DFT results

r2SCAN meta-GGA predicts that a substrate-free layer, 0.44 nm thick, parallel to the (11-20) plane of tantalum mononitride (P-6m2) (3 monolayers) (remark: magnetic here, unlike the bulk, perhaps spuriously) has a largest atomic magnetic moment of 0.47 μB, a lowest atomic magnetic moment (negative if opposed to the largest) of 0.00 μB and a net sum of the atomic magnetic moments (per 6-atom cell) of 1.04 μB.
ωB97M-V//r2SCAN+rVV10 gives the reaction Ni* + 2 Cl* + CH3SH(g) → Ni vacancy + NiCl(SCH3)(g) + HCl(g) at a top Ni atom (originally bonded to 5 Cl) on NiCl2 surface with (10-14) orientation (simulation cell with a 1.44 nm² cross-section parallel to the surface) (remark: r2SCAN+rVV10 missed its lab check on which materials etch) an overall reaction energy per atom removed of 3.95 eV.
harmonic transition-state theory on optB88-vdW//rev-vdW-DF2 gives the splitting of CH3NCH* into CH3N* and CH* on the RuAl(100) surface with aluminum as the outermost layer (remark: the same calculation in rev-vdW-DF2 missed its lab check on barriers) a log10 of the forward rate constant in s⁻¹ (200 °C) of -0.4, a log10 of the forward rate constant in s⁻¹ (300 °C) of 2.0, a log10 of the forward rate constant in s⁻¹ (400 °C) of 3.8 and a log10 of the backward rate constant in s⁻¹ (300 °C, per site at unit coverages) of 6.9.
HSE06 hybrid DFT gives wurtzite GaN with Zn on 33.3% of the cation sites and Nb on 16.7% of the cation sites (stress-free, one quasi-random Ga24Zn16Nb8N48 cell) (remark: not checked against measurements) a static permittivity perpendicular to c (at fixed strain) of 11.84 and a static permittivity along c (at fixed strain) of 14.97.